Relaxed structures from a DFT study of interstitial Ta in HfO2 (P21/c)

They can include metastable forms, forms that only their symmetry keeps from distorting, and reference structures, such as a clean host or a free molecule. Many lattices were held, and may come from another functional. Learned potentials proposed many of the starting structures, and made any amorphous part.

A supercell with the defect (48 Hf, 96 O and 1 Ta atoms, charge +3), relaxed in r2SCAN:
145
Lattice="-4.2489 10.3633 -5.2169 4.2489 10.3633 5.2169 11.0918 -5.1816 -5.2374" pbc="T T T"
Hf 7.698 5.417 -8.971
O 6.147 6.533 -7.965
O 6.669 3.846 -7.763
O 6.647 9.063 -7.722
O 8.499 0.897 -7.066
O 8.454 6.09 -7.094
O 8.535 11.341 -7.109
O 3.369 6.049 -7.03
Hf 5.09 4.962 -6.774
Hf 5.038 10.106 -6.722
Hf 7.307 2.375 -6.349
Hf 2.167 7.546 -6.299
Hf 7.273 7.569 -6.311
O 3.935 3.451 -6.058
O 8.995 -1.7 -6.037
O 9.116 3.475 -6.028
O -1.204 8.634 -6.037
O 3.892 8.639 -6.023
O 8.984 8.695 -6.024
Hf 7.078 12.714 -5.966
O 10.838 -3.922 -5.352
O 5.753 1.266 -5.354
O 5.728 6.421 -5.355
O 10.858 6.353 -5.357
O 10.833 11.61 -5.36
O 10.896 1.201 -5.347
O 0.604 6.44 -5.316
O 0.617 11.611 -5.344
O 5.592 11.506 -5.217
O 6.265 3.919 -5.145
O 1.096 9.09 -5.077
O 6.222 9.063 -5.106
O 8.052 1.681 -4.469
O 8.068 6.868 -4.46
O 2.929 6.895 -4.422
O -2.177 12.074 -4.439
O 2.877 12.093 -4.386
O 8.046 12.03 -4.322
Hf 9.723 -2.384 -4.156
Hf 4.678 2.812 -4.151
Hf 9.675 2.785 -4.156
Hf -0.449 13.156 -4.161
Hf -0.479 7.976 -4.127
Hf 4.639 7.963 -4.131
Hf 9.731 8.025 -4.147
Hf 9.786 13.132 -4.143
Hf 4.565 13.159 -4.042
Hf 11.962 0.059 -3.752
Hf 6.85 0.204 -3.702
Hf 1.764 5.393 -3.696
Hf 6.872 5.385 -3.732
Hf 11.949 5.559 -3.708
Hf 1.747 10.559 -3.688
Hf 11.99 10.568 -3.724
Hf 6.859 15.771 -3.67
Hf 6.821 10.51 -3.624
O -1.66 9.513 -3.457
O 8.598 14.667 -3.497
O 8.598 -0.854 -3.417
O 3.498 4.32 -3.432
O 8.605 4.291 -3.392
O 3.47 9.486 -3.41
O 8.56 9.466 -3.392
O 3.457 14.692 -3.392
Ta 12.528 2.76 -2.924
O 5.33 6.503 -2.751
O 5.311 1.334 -2.734
O 10.568 1.477 -2.706
O 0.202 6.522 -2.718
O 10.401 6.565 -2.731
O 0.181 11.708 -2.732
O 5.284 11.699 -2.668
O 10.414 11.711 -2.74
O 5.288 16.884 -2.706
O 5.803 -1.331 -2.487
O 5.814 3.841 -2.521
O 0.68 3.85 -2.502
O 5.773 9.012 -2.507
O 10.904 9.06 -2.515
O 0.677 14.22 -2.506
O 5.77 14.216 -2.462
O 10.952 3.952 -2.397
O 0.644 9.042 -2.407
O 2.51 0.869 -1.811
O 7.645 0.904 -1.829
O 7.63 6.04 -1.832
O 2.528 6.062 -1.806
O 12.756 6.087 -1.84
O 2.491 11.226 -1.795
O 7.586 11.188 -1.757
O 2.48 16.407 -1.797
Hf 4.24 4.954 -1.556
Hf -0.963 10.216 -1.617
Hf 4.223 -0.22 -1.52
Hf -0.899 4.959 -1.537
Hf 9.3 4.971 -1.487
Hf 4.212 10.17 -1.527
Hf 9.338 10.153 -1.516
Hf -0.874 15.312 -1.533
Hf 4.217 15.341 -1.497
Hf 1.342 2.379 -1.1
Hf 6.432 2.374 -1.097
Hf 1.335 7.529 -1.106
Hf 6.504 7.553 -1.138
Hf 11.531 7.581 -1.092
Hf 1.336 12.748 -1.104
Hf 6.443 12.747 -1.075
Hf 1.332 17.923 -1.104
O 13.223 3.378 -1.017
O 3.043 3.475 -0.819
O 8.156 3.45 -0.773
O 3.073 8.632 -0.784
O 8.205 8.608 -0.826
O 3.052 13.813 -0.818
O 4.918 6.449 -0.16
O 9.981 6.426 -0.109
O 4.866 11.623 -0.085
O 0.223 3.863 0.09
O 5.356 3.935 0.094
O 5.457 9.143 0.053
O 10.474 9.106 0.111
O 0.233 14.26 0.102
O 5.363 14.295 0.12
O 0.178 19.47 0.068
O 10.392 3.922 0.207
O 0.484 8.857 0.491
O 2.198 6.775 0.807
O 7.173 6.916 0.802
O 12.277 6.904 0.787
O 2.081 12.111 0.794
O 7.193 12.125 0.817
O 2.045 17.284 0.797
Hf 4.039 7.981 0.949
Hf 8.902 7.985 1.093
Hf 3.816 13.181 1.084
Hf 6.015 5.389 1.519
Hf 6.05 10.611 1.517
O 2.593 4.247 1.828
O 2.662 9.475 1.803
O 7.753 9.512 1.781
O 2.616 14.683 1.784
O 4.433 6.54 2.467
O 4.433 11.692 2.507
O 4.957 9.044 2.672
Hf 3.407 10.204 3.695
